DFT results

DFT-r2SCAN predicts that P_Sn (next to 2 Ge, 1 Si and 1 Sn) in ordered Sn0.375Ge0.375Si0.25 (space group #6) (1-in-12 replacement) has a density of states within about 0.4 eV of the Fermi energy of 0.159 states/eV per atom. DFT-r2SCAN gives AuSO4 (space group #82) (remark: doubtful: the average over energy may be far from the value at the Fermi level itself, and can even change the other way) a density of states within about 0.4 eV of the Fermi energy of 0.420 states/eV per atom. DFT-HSE06 predicts that Sn_Al in RuNiGaAl (space group #47) (doped with 12.5% tin) has a density of states within about 0.4 eV of the Fermi energy of 0.229 states/eV per atom. vdW-DF3-opt1 gives Cd substituting for Pd in Sc4PdNi2Cu (space group R-3m) (1 in 4) a density of states within about 0.4 eV of the Fermi energy of 0.747 states/eV per atom.